Crystal, Symmetry, Method, Remark, Result
GaAl2Sb3, P3m1, LDA, -, lowest zone-center optical phonon frequency (negative if imaginary) 43.53 cm^-1
trigonal Se, -, LDA, doubtful: it includes the strain energy of another functional's geometry, energy per atom referenced to the P3121 structure 0.04 meV/atom